Calculated properties

Formula  Symmetry  System  Theory  Remark  E_vac − E_VBM [eV]  observed
Sr₅Ge₂N₆(11-1) surface  C2/c  outermost layer Sr, subsurface N, from the bulk band edges  HSE  -  2.85  -
BaSi₂O₂N₂(110) surface  Pbcn  outermost layer SiN, subsurface O, from the bulk band edges  r²SCAN  -  5.23  -
ordered In₀.₅Al₀.₅Cl₂(210) surface  Pnma  outermost layer Cl, subsurface Cl and Cl, from the bulk band edges  HSE  -  7.41  -
CoPO₃F·3H₂O(11-1) surface  P-1  outermost layer 2 O, subsurface 2 H, from the bulk band edges  r2SCAN+U+rVV10  -  6.99  -
bowieite (Rh₂S₃)  -  (010) slab, outermost layer S, subsurface 2 S, from the bulk band edges  HSE  -  6.24  -
ordered Mg₀.₂₅Zn₀.₇₅Se(100) surface  P-43m  outermost layer a half layer of Zn, subsurface 2 Se, from the bulk band edges  HSE  -  6.19  -
praseodymium osmium oxide Pr₃OsO₇  Cmcm  (001) slab, outermost layer Pr₂O₃, subsurface 2 O, from the bulk band edges  r²SCAN  4f levels left out  3.52  -
ordered HgSn₀.₅Si₀.₅P₂(110) surface  I-4  outermost layer P, subsurface HgSn, from the bulk band edges  r²SCAN  -  5.21  -
strontium zinc oxide Sr₂ZnO₃  Pnma  (001) slab, outermost layer Zn, subsurface O, from the bulk band edges  r²SCAN  -  5.13  -
wurtzite GaN  P63mc  (10-10) surface, ending in GaN over GaN, from the bulk band edges  HSE  -  6.38  GaN (P63mc): ionisation energy = 7.5 eV (p-type; sum of electron affinity and band gap)
ordered Cd₀.₈Zn₀.₂Te(01-120) surface  R3m  outermost layer Cd₄ZnTe₅, subsurface Cd₄ZnTe₅, from the bulk band edges  HSE  -  5.62  -
tetragonal PbTeO₃(100) surface  -  outermost layer O, subsurface O and Pb₂Te₂, from the bulk band edges  HSE  -  6.26  -
Zn₂SiO₄-I(21-31) surface  -  outermost layer Zn, subsurface Zn and 3 O, from the bulk band edges  r²SCAN  -  7.31  -
SrZnCr(PO₄)₂(-111) surface  P-1  outermost layer Zn (out of ZnO), subsurface O (out of ZnO) and O, from the bulk band edges  r2SCAN+U  -  4.50  -
Sb₂Te₃(10-1) surface  C2/m  outermost layer Te, subsurface Sb, from the bulk band edges  HSE  -  4.68  -
MgGe₂O₅(100) surface  C2/c  outermost layer O, subsurface O and MgGe₂O, from the bulk band edges  HSE  -  8.41  -
zirconium titanium selenide Zr₂TiSe₆  C2/m  (20-1) slab, outermost layer 3 Se, subsurface Zr₂Ti, from the bulk band edges  HSE  -  5.89  -
gallium molybdenum oxide GaMoO₄  I4₁md  (310) slab, outermost layer 2 O, subsurface GaMo, from the bulk band edges  r2SCAN+U  -  6.84  -
MgAl2O4  P3m1  (11-20) surface, ending in half a plane of AlO2 over MgAlO2, from the bulk band edges  r²SCAN  -  6.66  -
barium chromium fluoride BaCrF₆  C2/m  (11-1) slab, outermost layer 2 F, subsurface BaCrF₂, from the bulk band edges  HSE  -  9.59  -
ZnBeSe2  Pmc21  (100) surface, ending in ZnSe over BeSe, from the bulk band edges  HSE  -  6.02  -
alpha-Bi₂Ti₄O₁₁(20-1) surface  -  outermost layer O (out of BiTiO₂), subsurface BiTiO (out of BiTiO₂) and O, from the bulk band edges  r²SCAN  -  6.28  -
Sr2ZrTiO6  I4/m  (110) surface, ending in O over ZrTiO2, from the bulk band edges  r²SCAN  -  6.21  -
rubidium gadolinium selenide RbGdSe₂  R-3m  (10-11) slab, outermost layer a half layer of Rb, subsurface Se, from the bulk band edges  HSE  -  4.71  -
Ba2Zn2O2TeSe  P3m1  (11-20) surface, ending in Ba2Zn2O2TeSe over Ba2Zn2O2TeSe, from the bulk band edges  HSE  -  4.12  -
Ba(NO₃)Cl(001) surface  Pnma  outermost layer Cl, subsurface Ba, from the bulk band edges  r²SCAN  -  7.14  -
In₆TeO₁₂(21-34) surface  R-3  outermost layer O, subsurface In₆TeO₁₀, from the bulk band edges  r²SCAN  -  6.92  -
CH3NH3AsO2·H2O  P21  (101) surface, ending in 2 H over O, from the bulk band edges  HSE  -  5.38  -
IrSbS  Pca21  (001) surface, ending in S over Ir, from the bulk band edges  r²SCAN  -  5.53  -
barium gadolinium indium sulfide Ba₃GdInS₆  R-3c  (10-11) slab, outermost layer a half layer of In, subsurface S, from the bulk band edges  r2SCAN+rVV10  -  5.86  -
lanthanum gadolinium oxide La₅Gd₃O₁₂  P1  (010) slab, outermost layer GdO₂, subsurface La₂O, from the bulk band edges  HSE  -  5.06  -
In2Ge2O7  Fd-3m  (110) surface, ending in half a plane of O over half a plane of InGe, half a plane of O and InGeO3, from the bulk band edges  HSE  -  7.87  -